Calculations on hexagonal AlAuB4 in P6/mmm with HSE06 yield a density of states N(E) averaged over approximately EF ± 0.2 eV of 0.099 states/eV per atom.

With r2SCAN, we obtain for Pb3CGe2 in Imm2 (at 6 GPa) a density of states N(E) averaged over approximately EF ± 0.2 eV of 0.128 states/eV per atom.

Calculations on Ni2GeSi in Pmc21 (+0.8% uniaxial strain along [100]) with PBEsol (remark: doubtful: the k-mesh, or the interpolation on it, may be too coarse) yield a density of states N(E) averaged over approximately EF ± 0.2 eV of 0.272 states/eV per atom.

Calculations on AuCu4NiSn2 in Amm2 with LDA yield a density of states N(E) averaged over approximately EF ± 0.2 eV of 0.395 states/eV per atom.

With r2SCAN, we obtain for monoclinic Ta2W5 in C2/m (biaxially strained by +2% in the (001) plane) a density of states N(E) averaged over approximately EF ± 0.2 eV of 0.391 states/eV per atom, an energy relative to the unstrained structure of 18.97 meV/atom and a half-trace of the in-plane stress tensor (compression negative) of 9.138 GPa.

Calculations on cubic TaCo2 in Fd-3m (uniaxial [111] strain of -4.5%) with optB88-vdW yield a density of states N(E) averaged over approximately EF ± 0.2 eV of 1.503 states/eV per atom, a near-EF spin polarization of -5.91 % and a maximum atom-resolved spin moment of 0.182 μ_B.

With PBEsol, we obtain for tetragonal Pd5AuSb in P4/mmm a density of states N(E) averaged over approximately EF ± 0.2 eV of 0.524 states/eV per atom, a modulus of rigidity (Hill average) of 45.27 GPa, a Young's modulus (Voigt–Reuss–Hill average) of 124.7 GPa, a C11 of 201.2 GPa, a C12 of 147.6 GPa and a C13 of 154.8 GPa.

With WC, we obtain for orthorhombic PtCuF4 in Immm a density of states N(E) averaged over approximately EF ± 0.2 eV of 0.845 states/eV per atom.